First-principles data

r²SCAN, for one domain at 0 K run on RbK2TbCl6 (R3, rhombohedral) finished: unsigned longitudinal piezoelectric modulus d in the c direction = 28.0 pC/N
DFT (r2SCAN) run on CaInAlS4 (I-4) finished: high-frequency dielectric constant ε_∞ = 4.90, lowest optical phonon frequency at Γ = 88 1/cm, top of the phonon spectrum at Γ with the LO–TO correction applied = 488 1/cm, mean wavenumber of the polar vibrational modes = 121 1/cm
r²SCAN+rVV10 run on Cs2As4O7 (Pmma, orthorhombic) finished: volume per atom = 23.0 Å3/atom
DFT (r2SCAN) run on ScPt2Sn (Fm-3m) finished: net spin moment = 0.00 μB per atom